Computed values

the Cl_O defect in amorphous InGaZnO$_{4}$ with a low mass density of 4.75 g cm⁻³ (O site, d(O–Zn) = 1.95, 2.00, 2.05 Å and d(O–In) = 2.06 Å in the defect-free cell) was studied in HISS (remark: a learned potential made the glass; not checked against measurements; one site in one model; one of its charges may have a lower form; includes a lasting rearrangement of the glass), where its trap depth E$_{c}$ − E$_{t}$ (+/-) equals -0.03 eV.
Within r²SCAN, F on O's site in amorphous Ga-Zn oxide (Ga:Zn = 1:2) (at an O site originally bonded to Ga at 1.86 Å, Ga at 1.88 Å, Zn at 1.96 Å) (remark: a learned potential made the glass; not checked against measurements; one site in one model; one of its charges may have a lower form) is found to have a trap depth E$_{c}$ − E$_{t}$ (+/-) of -0.69 eV.
Within DD-RSH-CAM, a bromine substitutional on sulfur (BrS) in molybdenite (moly disulfide) in #194 (remark: a charge may not be stable; this method missed its lab check) is found to have a trap depth E$_{c}$ − E$_{t}$ (0/-) of 0.03 eV.